Simulation summary

Pca2_1 Hf0.5Zr0.5O2:(Al,Ce) with 12.5% Al and 6.25% Ce on the cation sublattice and 3.12% charge-compensating V_O on the O sublattice, stress-free, single Hf13Zr13Al4Ce2O62 special quasirandom structure, lowest-barrier path found without constraints for polarization reversal in 32 formula units by LDA (remark: not checked against measurements) -> switching barrier 56.8 meV per formula unit
γ-InSe in R3m, interstitial Ru by DD-RSH-CAM -> distance from the Ru atom to its nearest neighbour, Se (charge +1) 2.72 Å, distance from the Ru atom to its nearest neighbour, In (charge 0) 2.71 Å, distance from the Ru atom to its nearest neighbour, In (charge -1) 2.66 Å
orthorhombic NiSi (nickel silicide) in Pnma, slip along [100] on the (010) plane, slip between adjacent atomic layers 1.67 Å apart, cell setting with b < a < c by r²SCAN -> slip vector length 5.111 Å
4H-SiC, defect pair of a carbon vacancy and a silicon vacancy (VC–VSi), 4H polytype, charge +1, spin 3/2, on the hexagonal site of C and the hexagonal site of Si, about C3v symmetry, nucleus: C with 4 Si at 1.88 to 1.89 Å, 2.91 Å from the atom with the most spin, mean of 3 alike by DD-PBE0 on HSE06 geometries (remark: a state with opposed spins is lower; not HSE06's ground state) -> isotropic ¹³C hyperfine coupling a 5.17 MHz, axial ¹³C hyperfine coupling b (A∥ = a + 2b) 1.64 MHz, net spin on the atom (in its Voronoi cell) 0.044 electrons